DFT results

Within MACE-MPA-0 (machine-learned potential), Ru2Cu3Pt5Al4 (Amm2, No. 38) is found to have a volume of 14.4 Å³/atom.
V4Cr3 (Cm, No. 8) was studied in BLYP, where its calculated band gap equals 0.00 eV.